First-principles data

Within r2SCAN+rVV10//rev-vdW-DF2, dissociation of adsorbed SiHI into SiH* and I* on Si-terminated t-MoSi2(112) (tetragonal) (remark: not checked against measurements; the surface itself rearranges) is found to have a ΔrE for separately adsorbed species of -0.40 eV.
Y-doped wurtzite AlN with Y on 8.33% of cation sites (zero pressure, one Al44Y4N48 SQS) was studied in r2SCAN+rVV10, where its mean atomic charge of Al from Bader analysis equals 2.50 e, its mean atomic charge of Y from Bader analysis equals 1.98 e and its mean atomic charge of N from Bader analysis equals -2.45 e.
gaseous HfCl2(NEt2) (name: dichloro(diethylamido)hafnium) was studied in ωB97M-V//ωB97X-D3(BJ), where its ΔE for cation relaxation from the neutral equilibrium structure to a rearranged structure equals -0.56 eV and its E(anion, optimized) − E(anion, neutral geometry) equals -0.08 eV.
Within PBE0-D3(BJ)//ωB97X-D3(BJ), gas-phase ion-pair production with cation rearrangement (e⁻ + SbOBr3 → SbOBr2⁺ + Br⁻ + e⁻) (remark: not checked against measurements) is found to have a reaction threshold energy from thermochemistry at 0 K of 7.68 eV.
The etch step *RuO3 + *F → RuO3F(g) (the Ru is an adatom, and takes F from the terrace) on Ru(0001) with a terrace F density of 4.0 per nm² (lateral cell area of 1.01 nm²) was studied in RPBE//r2SCAN+rVV10 (remark: not checked against measurements; other bonds change too; the open-shell product is less sure), where its reaction energy including product desorption equals 3.67 eV and its desorption energy of the gas-phase product from its most stable adsorbed configuration found equals 3.08 eV.
Within r2SCAN+rVV10, B-doped wurtzite GaN with B on 16.7% of cation sites ((0001)-oriented film at 0% biaxial strain, single Ga40B8N48 special quasirandom structure) (remark: this method missed its lab check) is found to have an optical dielectric constant normal to the c-axis of 5.35 and an ε∞ parallel to c of 5.60.
Within DFT (r2SCAN), Ir self-adatom on fcc Ir(100) (larger supercell (175 sites), unreconstructed surface) (remark: not checked against measurements; uses lower magnetic states in which it wasn't relaxed) is found to have an E^f with respect to bulk of 0.71 eV.
the 8-formula-unit CaTiO3 perovskite supercell with 3 La substituted for Ca and 3 Al for Ti (one SQS supercell relaxed to zero stress, P1 symmetry) was studied in HSE06 on r2SCAN+rVV10 geometries (remark: not checked against measurements), where its theoretical band gap equals 3.7 eV.
Within HSE06 ΔSCF on r2SCAN geometries, an In atom (with a share of the trapped electrons; neighbours O at 2.16, 2.18, 2.26, 2.33 and 2.62 Å; nearest metal In at 2.76 Å; 2.53 Å from the defect) at interstitial H (charge -1; as a hydroxyl; nearest metals In at 2.5 Å, In at 2.6 Å, In at 2.6 Å, In at 2.7 Å and In at 3.0 Å) in amorphous In-Zn oxide (In:Zn = 5:1) (remark: not checked against measurements; a learned potential made the glass; it may ionize in a larger cell; metals trap two of the electrons, and in HSE06 such forms are almost never as stable as charge +1; includes a lasting rearrangement of the glass; without the cell's charged background, about 0.2 eV higher per unit of positive charge) is found to have an In 3d chemical shift in binding energy, referenced to the average of all In sites in the defect-free film of -0.45 eV.
Within DFT (r2SCAN), an O atom (bonded to 2 Ga and 2 Zn; 3.98 Å from the defect) at interstitial H (charge -1; as a hydroxyl; nearest metals Zn at 2.4 Å, Zn at 2.6 Å, Ga at 2.7 Å, In at 2.8 Å and In at 2.8 Å) in amorphous In-Ga-Zn-O (In:Ga:Zn = 4:2:3) (remark: such values missed their lab check; a learned potential made the glass; metals trap two of the electrons, and in HSE06 such forms are almost never as stable as charge +1) is found to have a nuclear quadrupole coupling constant C_Q of ¹⁷O of -2.79 MHz and an electric-field-gradient (EFG) asymmetry η of 0.25.
a free-standing (001) film of 12 cation layers cut from polar orthorhombic (Pca21) ZrO2 (polar axis c, with 2 H2O taken up on each face and 1 × (H⁺ taken off on the positive face and H⁺ added on the negative face) per 27 Å² cell) was studied in LDA on r2SCAN+rVV10 geometries (remark: not checked against measurements; rough, as the bare film leaves this phase), where its energy change per cell on H2O uptake, relative to the bare film (negative if favourable) equals -7.471 eV.
Within DFT-PBEsol, the band of the N-C stretch of CH3 bonded to N (mixed with the N-C stretch of CH2 bonded to C and N; skeletal bend at Hf bonded to five N; the higher in wavenumber of 2 such; one mode per cell) at the reacting site after the step N-H* + Hf(NEtMe)4 → N-Hf(NEtMe)3* + HNEtMe on α-cristobalite SiO2(101) with a surface NH2 density of 4.9 nm⁻² (lateral cell size 1.6 nm²) (remark: not checked against measurements; one of several forms of this termination; the product may have lower forms; rough, from few k-points) is found to have a total in-plane IR intensity per cell (both components added) of 40 km/mol.
The etch reaction GaF3(s) + NH3(g) → GaF3(NH3)(g) of GaF3 bulk [R-3c] was studied in r2SCAN+rVV10, where its overall reaction energy per removed atom equals 1.19 eV.
gaseous HfCp2Cl2 was studied in PBE0-D3(BJ), where its electric dipole moment equals 4.44 D, its HOMO level equals -6.93 eV, its theoretical energy gap between the HOMO and LUMO equals 5.45 eV, its vibrational zero-point energy equals 452.5 kJ mol⁻¹ and its S°(298 K) equals 475 J/(mol K).
A Ga atom (bonded to 4 O; 2.92 Å from the defect) at interstitial H (charge -1; as H on metal; nearest metals In at 1.7 Å, Ga at 2.9 Å, In at 3.0 Å, In at 3.4 Å and In at 3.4 Å) in amorphous In-Ga-Zn oxide (In:Ga:Zn = 3:1:2) was studied in DFT (r2SCAN) (remark: such values missed their lab check; a learned potential made the glass; usually not the lowest form at this charge; the sign means little, as η is near 1), where its quadrupole interaction constant C_Q of the ⁷¹Ga nucleus equals -9.6 MHz and its electric-field-gradient (EFG) asymmetry η equals 0.90.
Within PBE0-D3(BJ)//ωB97X-D3(BJ), gaseous SiF3(hfac) (name: trifluoro(hexafluoroacetylacetonato)silane) (remark: not checked against measurements) is found to have a first vertical ionization energy of 11.04 eV, an AIE (cation rearranges) of 10.39 eV, a vertical electron affinity EA_v of 1.71 eV, an AEA of 2.91 eV and an anion vertical detachment energy of 3.48 eV.
The reaction [C2H5O]* + Hf(NMe2)4 → NMe2* + [C2H5O]Hf(NMe2)3 (Hf(NMe2)4 = tetrakis(dimethylamido)hafnium) at a full inhibitor layer of ethanol (bound by EtOH + OH* → C2H5O* + H2O; 3.4 per nm²) on OH-terminated a-MoO3 (4.1 OH/nm²) as a model for molybdenum native oxide (supercell area 1.46 nm², p_gas = 10 Pa) was studied in transition-state theory on r2SCAN+rVV10 (remark: not checked against measurements; from a constrained structure, not a true saddle; one patch of a glass that a learned potential made; with estimated vibrations), where its Arrhenius activation energy of the reaction from the adsorbed state at 250 °C equals 0.39 eV, its log10 of the frequency factor for reaction of the adsorbed molecule in s⁻¹ at 250 °C equals 13.1, its log10[k(250 °C)/s⁻¹] for the adsorbed precursor state reacting equals 9.3, its base-10 logarithm of the reverse rate coefficient in s⁻¹ at 250 °C equals 6.7 and its log10 of the reactive uptake coefficient at 250 °C equals 0.0.
the step in which adsorbed AlH(CH3)2 and adsorbed TaCl5 react to give adsorbed AlH(CH3)2Cl and adsorbed TaCl4 on Al-terminated Al3Ta(110) was studied in rev-vdW-DF2 (remark: this method missed its lab check), where its activation energy relative to the separately adsorbed reactants equals 0.46 eV.
The recoil ejection of SiF3 from the surface of (2×1)-reconstructed Si(100) surface with one H per dimer atom, to which 2.5 HF per nm² are then added (single 4.07 eV recoil event, entire SiF3 fragment knocked perpendicularly away from the surface, initially held by 1 Si–Si bond with its Si atom 0.93 Å lower than the highest atom, lateral cell area 1.18 nm², 0 K) was studied in r2SCAN molecular dynamics, where its attractive force drawing SiF3 back to the surface after 17.8 fs equals 1.75 eV/Å, its attractive force drawing SiF3 back to the surface after 37.3 fs equals 1.91 eV/Å, its attractive force drawing SiF3 back to the surface after 59.8 fs equals 1.85 eV/Å, its attractive force drawing SiF3 back to the surface after 91.3 fs equals 1.47 eV/Å and its attractive force drawing SiF3 back to the surface after 140.8 fs equals 0.33 eV/Å.
NO* dissociation to N* and O* on the Al/Rh-terminated RhAl(110) surface was studied in rev-vdW-DF2 (remark: not checked against measurements), where its ΔrE for separately adsorbed species equals -2.16 eV.
Tricarbonyl(trimethylenemethane)ruthenium adsorbed on a full inhibitor layer of aniline (bound by aniline → C6H6N* + ½ H2; 2.6 per nm²), less one molecule per cell, on bare Mo(110) surface (supercell area 1.54 nm², p_gas = 10 Pa) was studied in transition-state theory on rev-vdW-DF2//r2SCAN+rVV10 (remark: not checked against measurements; the adsorbed molecule has taken so much charge that it has all but reacted; with estimated vibrations), where its log10 of the fractional coverage of physisorbed or chemisorbed intact molecules in equilibrium with the gas at 250 °C, not counting reactions equals 0.0.
Cl atom elimination from BClI upon gas-phase electron capture to leave the BI⁻ anion was studied in B2GP-PLYP-D3(BJ)//ωB97X-D3(BJ) (remark: not checked against measurements), where its reaction threshold energy from thermochemistry at 0 K equals 3.20 eV.
the gas-phase dissociation 1-C4H8 → CH3CHCHCH2 + H (parent molecule: 1-butene) was studied in r2SCAN-D4//ωB97X-D3(BJ) (remark: not checked against measurements), where its bond dissociation energy at 0 K equals 3.24 eV.
the gas-phase dissociative ionization e⁻ + TaCl4(dmp) → TaCl4⁺ + dmp + 2 e⁻ (dmp: 3-dimethylaminopropyl) was studied in ωB97M-V//ωB97X-D3(BJ) (remark: not checked against measurements), where its reaction threshold energy from thermochemistry at 0 K equals 10.46 eV.
the surface step CH2C(C)NCHC* + O* → CHC(C)NCHC* + OH* on the (111) face of nickel was studied in optB88-vdW//rev-vdW-DF2 (remark: the same calculation in rev-vdW-DF2 missed its lab check), where its activation energy relative to the separately adsorbed reactants equals 1.36 eV.
Within PBEsol (partly with r2SCAN force constants) + T-matrix and Boltzmann transport, a Te atom occupying an As lattice site in indium monoarsenide (charge state +1, free-carrier scattering neglected, defect concentration 1 × 10²⁰ cm⁻³) (remark: the same calculation in r2SCAN missed its lab check on dopants that give free carriers; the defect's scattering is probably a little low; the host's gap nearly or wholly closes in this functional) is found to have a κL at 200 K of 23.1 W/m·K, a κL at 400 K of 11.3 W/m·K and a κL at 600 K of 7.13 W/m·K.
The reaction Si-H + HF → Si-F + H2 of one molecule with one Si-H bond in hydrogenated a-Si containing 10 atomic percent hydrogen (represented by H12Si108) (at a 1.5 Å bond chosen as representative, where the Si under attack has one H neighbor at 1.50 Å and three Si at 2.30, 2.30 and 2.36 Å, and the leaving H is bound to 1 Si) was studied in PBE0-D3(BJ) on r2SCAN+rVV10 geometries (remark: not checked against measurements; a learned potential made the glass; some cells of the glass have a lower form), where its pre-reactive complex energy relative to the separated reactants (free molecule and empty glass) equals -0.33 eV.
the krypton–xenon neutral-atom pair in isolation (head-on approach along the lowest potential curve found, at the stated c.m. energy) was studied in scalar-relativistic CCSD(T) (remark: the same calculation in r2SCAN missed its lab check on noble gases' repulsion below 80 eV), where its closest-approach distance at 1 eV equals 2.846 angstrom, its closest-approach distance at 3 eV equals 2.495 angstrom, its closest-approach distance at 10 eV equals 2.080 angstrom, its closest-approach distance at 30 eV equals 1.675 angstrom, its closest-approach distance at 100 eV equals 1.276 angstrom and its closest-approach distance at 300 eV equals 0.963 angstrom.
the iron–tin neutral-atom pair in isolation (lowest potential curve found, separated-atom asymptote set to zero) was studied in scalar-relativistic Hartree-Fock (remark: not checked against measurements), where its energy relative to the separated atoms at R = 2.2 Å equals 0.683 eV.
Within transition-state theory on CCSD(T)//PBE0-D3(BJ), the gas-phase reaction SnH3(nPr) → SnH2 + C3H8 (remark: not checked against measurements) is found to have a base-10 logarithm of the high-pressure limiting rate constant (in s⁻¹) at 200 °C of -10.4, a base-10 logarithm of the high-pressure limiting rate constant (in s⁻¹) at 300 °C of -6.2 and a base-10 logarithm of the high-pressure limiting rate constant (in s⁻¹) at 400 °C of -3.2.
Within DFT (r2SCAN), Sc-doped wurtzite GaN with Sc on 50% of cation sites (zero pressure, one Ga24Sc24N48 SQS) (remark: the same calculation in r2SCAN+rVV10 missed its lab check) is found to have an optical dielectric constant normal to the c-axis of 5.86 and an ε∞ parallel to c of 6.10.
Within r2SCAN+rVV10//rev-vdW-DF2, dissociation of adsorbed WOI3 into WI3* and O* on Si-terminated t-WSi2(112) (tetragonal) (remark: the same calculation in rev-vdW-DF2 missed its lab check; the surface itself rearranges; the saddle has no imaginary mode on a rigid slab) is found to have a transition-state energy relative to the adsorbed reactant of 0.22 eV.